PBE predicts that Zn2HgTe3 (space group Imm2) has a volume of 31.8 Å3/atom. PBE+D3(BJ) predicts that MoSeTe (space group P63mc) (-0.5% biaxial strain in the (0001) plane) has a theoretical bandgap energy of 0.57 eV. SevenNet-0 (machine-learned potential) gives Lu3PbS4 (space group Pm-3m) an enthalpy of formation of -1.42 eV per atom. r²SCAN+D3(BJ) predicts that In3GaSe4 (space group P3m1) (-1% uniaxial strain along [0001]) has a hole effective mass m<sub>h</sub>* harmonically averaged over directions of 0.191 m₀. PW91 gives monoclinic ZnAl<sub>2</sub>P<sub>2</sub>I<sub>2</sub> (space group C2) an effective mass of electrons of 0.46 m₀. PBE gives monoclinic ordered Zr<sub>0.5</sub>Ti<sub>0.5</sub>Si (space group P2<sub>1</sub>/m) (+1% biaxial strain in the (010) plane) a lattice constant a of 5.235 Å, a lattice parameter b of 3.696 Å, a lattice parameter c of 6.879 Å, a calculated density of 4.874 g/cm^3, a ⟨d<sub>NN</sub>⟩ of 2.556 Å and a shortest Si–neighbor distance in the first coordination shell of 2.430 Å. PBE+D3(BJ) predicts that trigonal W<sub>3</sub>MoS<sub>6</sub>Se<sub>2</sub> (space group P3m1) (+1.5% uniaxial strain along [11-20]) has a volume of 18.1 Å3/atom. WC gives hexagonal Ta<sub>2</sub>Co<sub>12</sub>P<sub>7</sub> (space group P-6) a DOS near E<sub>F</sub> (about ±0.4 eV) of 0.858 states/eV per atom and a maximum atom-resolved spin moment of 0.451 Bohr magnetons.